According to DFT-LDA, a neutral lead vacancy defect (site 3 of 3) in triclinic CdPbS2 in P1 (24-atom cell, from the pure elements) (remark: doubtful: it includes the strain energy of another functional's geometry) has a formation energy of 2.48 eV.

According to MACE-MPA-0 (machine-learned potential), a neutral germanium vacancy defect (next to 3 Ni and 6 Ta) in hexagonal NiTaGe in P-62m (27-atom cell, from the pure elements) has a formation energy of 2.26 eV.

At the PET-OMat-S (machine-learned potential) level, a neutral magnesium vacancy defect in tetragonal Rh2TaMg in I4/mmm (32-atom cell, from the pure elements) shows a formation energy of 1.87 eV.

At the SevenNet-l3i5 (machine-learned potential) level, a neutral aluminum-on-magnesium antisite (site 2 of 2) in tetragonal AlAg12Mg3 in P4/mmm (32-atom cell, from the pure elements) shows a formation energy of 0.31 eV.

According to rVV10, a neutral tellurium vacancy defect in trigonal Zr3SSe4Te in P3m1 (36-atom cell, from the pure elements) has a formation energy of 2.62 eV.

According to GGA-PBEsol, a neutral In vacancy in CaIn2Ga2 in I4/mmm (25-atom cell, from the pure elements) has a formation energy of 0.25 eV.

At the r2SCAN+SOC level, a neutral silver self-interstitial in tetragonal BiAgPd6 in P4/mmm (32-atom cell, from the pure elements) (remark: doubtful: it includes the strain energy of another functional's geometry) shows a formation energy of 3.66 eV.

According to SevenNet-l3i5 (machine-learned potential), a neutral oxygen vacancy defect in monoclinic OsCs2O2F4 in C2/m (36-atom cell, from the pure elements) has a formation energy of 2.71 eV.